{"formula": "Pd14AuAl", "sg": "Amm2, #38", "xc": "r²SCAN", "calculated energy gap [eV]": 0.00}
{"formula": "NiCo3O8", "sg": "R-3m, #166", "xc": "r2SCAN+U+rVV10", "magnetization M [μB/atom]": 0.00}
{"formula": "Ag(BF4)2", "sg": "C2/m", "xc": "r2SCAN+rVV10 shifted to the HSE06 gap", "refractive index at 589 nm at 45° to the c axis": 1.46, "real part of the refractive index for E ∥ b at 589 nm": 1.48, "principal refractive index at 589 nm (43° from a)": 1.81}
{"formula": "HfFe4Ag", "sg": "F-43m, #216", "xc": "r²SCAN", "EFG tensor eigenvalue Vzz for Hf [×10²¹ V/m²]": 0.00, "EFG tensor eigenvalue Vzz for Fe [×10²¹ V/m²]": -6.83, "EFG asymmetry parameter η at the Fe site": 0.00, "EFG tensor eigenvalue Vzz for Ag [×10²¹ V/m²]": 0.00}